DFT results

bare (1̄11) surface of monoclinic ZrO₂, surface Zr atom (bonded to 6 O, and to O of the adsorbate; 1.3 Å below the adsorbate-free surface's top heavy atom) beside intact adsorbed AlMe2(OiPr), adsorbed at an areal density of 0.75/nm²; r2SCAN on r2SCAN+rVV10 geometries; ground-state q_Bader(Zr): 2.66 e; Bader charge of Zr with the core hole (hole charge included): 2.71 e